When arsenopyrite-type FeAsSe is calculated with r2SCAN, the net magnetic moment μ is 0.00 μ_B/atom. We ran r2SCAN on cubic perovskite RbPbBr₃ and found that its net magnetic moment μ is 0.00 μ_B/atom. We ran rev-vdW-DF2 on BaSbO₂Cl in #63 and found that its net magnetic moment μ is 0.00 μ_B/atom. When Cs₂AgCuF₆ in #225 is calculated with r2SCAN, the net magnetic moment μ is 0.00 μ_B/atom.